Computed values

hexagonal MgPtSn (No. 186) / r²SCAN / density 9.35 g/cm³ / energy above competing phases 142 meV/atom / cohesive energy 4.14 eV/atom / states at Fermi level 0.34 per eV per atom
orthorhombic HfMn2Co3Sb3 (No. 44) / r²SCAN / density 8.79 g/cm³ / energy above competing phases 62 meV/atom / cohesive energy 4.14 eV/atom / states at Fermi level 0.43 per eV per atom
tetragonal LaSb2Te5 (No. 129) / optB86b-vdW / density 6.77 g/cm³ / energy above competing phases 68 meV/atom / states at Fermi level 0.39 per eV per atom
Co2AlSi (Fm-3m) / r²SCAN / density 6.65 g/cm³ / energy above competing phases -3 meV/atom / cohesive energy 4.95 eV/atom / states at Fermi level 0.25 per eV per atom
tetragonal Mn2HF3 (No. 84) / r²SCAN / density 3.85 g/cm³ / energy above competing phases 37 meV/atom / cohesive energy 4.05 eV/atom
monoclinic CsCuPTeSe2 (No. 14) / r²SCAN / density 4.56 g/cm³ / energy above competing phases 29 meV/atom / cohesive energy 3.10 eV/atom
CuPt3O6 (C2/m) / r²SCAN+U / density 11.07 g/cm³
Ag2ZnSnS4 (I-42m) / r²SCAN+rVV10 / density 4.86 g/cm³ / energy above competing phases 27 meV/atom / cohesive energy 3.44 eV/atom; vs observed: Ag2ZnSnS4 (pirquitasite, I-4): density 4.822 g/cm³ (calculated from X-ray cell, X-ray diffraction)
tetragonal BaSiAt (No. 82) / r²SCAN / density 4.69 g/cm³ / energy above competing phases 46 meV/atom
tetragonal NaSrTiReO6 (No. 99) / r²SCAN / density 6.24 g/cm³ / energy above competing phases 37 meV/atom / cohesive energy 5.84 eV/atom / states at Fermi level 0.23 per eV per atom
triclinic Bi3SbO7 (No. 2) / r²SCAN / density 8.65 g/cm³ / energy above competing phases -13 meV/atom / cohesive energy 4.09 eV/atom
orthorhombic CsAlSn4Ge (No. 43) / r²SCAN / density 5.07 g/cm³ / energy above competing phases 77 meV/atom / cohesive energy 3.12 eV/atom / states at Fermi level 0.13 per eV per atom
orthorhombic TiZnGe (No. 63) / r²SCAN / density 6.54 g/cm³ / energy above competing phases 121 meV/atom / cohesive energy 3.67 eV/atom / states at Fermi level 0.40 per eV per atom
tetragonal LiMg2AlS4 (No. 121) / r²SCAN / density 2.05 g/cm³ / energy above competing phases 18 meV/atom / cohesive energy 4.11 eV/atom
cubic Cu12Ti5O16 (No. 197) / r²SCAN / density 3.51 g/cm³ / energy above competing phases 194 meV/atom / cohesive energy 5.10 eV/atom
monoclinic NbMoO4 (No. 13) / r²SCAN+U / density 5.91 g/cm³ / energy above competing phases -60 meV/atom
orthorhombic BaBi3O4SeI (No. 31) / r²SCAN / density 7.51 g/cm³ / energy above competing phases 23 meV/atom / cohesive energy 3.90 eV/atom
orthorhombic Tc3O8 (No. 65) / r²SCAN / density 4.97 g/cm³ / energy above competing phases 34 meV/atom / cohesive energy 5.26 eV/atom / states at Fermi level 0.27 per eV per atom
monoclinic Ca4SbBr5 (No. 12) / r²SCAN+rVV10 / density 3.48 g/cm³ / energy above competing phases 15 meV/atom / cohesive energy 3.94 eV/atom
trigonal KBa2VMo2O9 (No. 164) / SCAN / density 6.16 g/cm³ / states at Fermi level 0.29 per eV per atom
tetragonal beryllium silicate (No. 121) / r²SCAN / density 3.06 g/cm³ / energy above competing phases 114 meV/atom / cohesive energy 6.27 eV/atom; vs observed: Be2SiO4 (R-3): density 2.99 g/cm³
Ba2AgBi (Amm2) / r²SCAN+rVV10 / density 6.38 g/cm³ / energy above competing phases 106 meV/atom / cohesive energy 3.27 eV/atom / states at Fermi level 0.08 per eV per atom
Mg5Hg3 (P63/mcm) / r²SCAN / density 6.96 g/cm³ / energy above competing phases -3 meV/atom / cohesive energy 1.47 eV/atom / states at Fermi level 0.26 per eV per atom
hexagonal Cs8AuTl6In5 (No. 176) / r²SCAN+rVV10 / density 5.97 g/cm³ / energy above competing phases -1 meV/atom / cohesive energy 2.15 eV/atom
hexagonal TbRh3B2 (No. 191) / r²SCAN+rVV10 / density 10.44 g/cm³ / energy above competing phases -7 meV/atom / states at Fermi level 0.36 per eV per atom
CaF2-type nickel disilicide / r²SCAN / density 4.89 g/cm³ / energy above competing phases -30 meV/atom / cohesive energy 5.01 eV/atom / states at Fermi level 0.27 per eV per atom; vs observed: density 4.83 g/cm³ (cubic, 298 K)
tetragonal Tl2HgCdO4 (No. 123) / r²SCAN / density 10.93 g/cm³ / energy above competing phases 195 meV/atom / cohesive energy 2.75 eV/atom / states at Fermi level 0.23 per eV per atom
monoclinic KBaBiWO6 (No. 8) / r²SCAN / density 7.22 g/cm³ / cohesive energy 5.30 eV/atom
trigonal NaLi2Ga9Sn3P12 (No. 156) / r²SCAN+rVV10 / density 4.01 g/cm³ / energy above competing phases 35 meV/atom / cohesive energy 3.58 eV/atom
LiCm7O12 (R-3) / r²SCAN / density 10.97 g/cm³ / energy above competing phases 10 meV/atom / cohesive energy 6.36 eV/atom / states at Fermi level 0.59 per eV per atom
cubic CsBa3 (No. 225) / r²SCAN+rVV10 / density 3.20 g/cm³ / energy above competing phases 141 meV/atom / cohesive energy 1.72 eV/atom / states at Fermi level 0.97 per eV per atom
cubic PdBe4Al (No. 216) / r²SCAN / density 4.75 g/cm³ / energy above competing phases -44 meV/atom / cohesive energy 4.19 eV/atom / states at Fermi level 0.17 per eV per atom